{"compound": "tetragonal ordered Ti0.5Hf0.5RuN", "space_group": "P4mm", "method": "GGA-PBEsol", "DOS near EF (about ±0.2 eV) [states/eV per atom]": 1.183}
{"compound": "Si4GeSn3", "space_group": "P2", "system": "-1% biaxial strain in the (001) plane", "method": "r2SCAN+rVV10", "DOS near EF (about ±0.2 eV) [states/eV per atom]": 0.017}
{"compound": "GaSnC2", "space_group": "R-3m", "system": "at 7.5 GPa", "method": "r²SCAN", "DOS near EF (about ±0.2 eV) [states/eV per atom]": 0.425, "mean magnitude of the group velocity on the Fermi surface [10⁵ m/s]": 6.479}
{"compound": "SrCu2Ge2", "space_group": "I4/mmm", "method": "PW91", "DOS near EF (about ±0.2 eV) [states/eV per atom]": 0.313}
{"compound": "tetragonal CuSnO2", "space_group": "P4mm", "method": "r2SCAN+D3(BJ)", "remark": "doubtful: it relaxed to a cell whose proportions differ from the given one's by over 8%", "DOS near EF (about ±0.2 eV) [states/eV per atom]": 0.235, "mean magnitude of the group velocity on the Fermi surface [10⁵ m/s]": 5.186}
{"compound": "rhombohedral AgAu5AlSn", "space_group": "R3m", "method": "RPBE", "DOS near EF (about ±0.2 eV) [states/eV per atom]": 0.301}
{"compound": "tetragonal MnCoAl2", "space_group": "P4/mmm", "method": "optB88-vdW", "DOS near EF (about ±0.2 eV) [states/eV per atom]": 0.648, "mean magnitude of the group velocity on the Fermi surface [10⁵ m/s]": 3.194, "spin polarisation near the Fermi level [%]": -61.91, "maximum local spin moment [Bohr magnetons]": 1.514}
{"compound": "monoclinic Nb2Se5", "space_group": "P2/m", "system": "pressurized to 2 GPa", "method": "GGA-PBEsol", "DOS near EF (about ±0.2 eV) [states/eV per atom]": 0.610, "relative enthalpy ΔH vs. the I4/mmm polymorph [meV atom⁻¹]": -289.4}
{"compound": "trigonal ordered Sn0.5Ge0.5Pb2", "space_group": "P3m1", "method": "MS2", "DOS near EF (about ±0.2 eV) [states/eV per atom]": 0.223}
{"compound": "orthorhombic ordered Zr0.5Ti0.5Si", "space_group": "Pmn2_1", "method": "r²SCAN", "remark": "doubtful: the average over energy may be far from the value at the Fermi level itself, and can even change the other way", "DOS near EF (about ±0.2 eV) [states/eV per atom]": 0.267}
{"compound": "monoclinic BaSc2ZrS4", "space_group": "C2/m", "method": "GGA-PBEsol", "DOS near EF (about ±0.2 eV) [states/eV per atom]": 0.399}
{"compound": "orthorhombic InBAsSb", "space_group": "Pmm2", "method": "PBE+D4", "DOS near EF (about ±0.2 eV) [states/eV per atom]": 0.468, "mean magnitude of the group velocity on the Fermi surface [10⁵ m/s]": 6.716}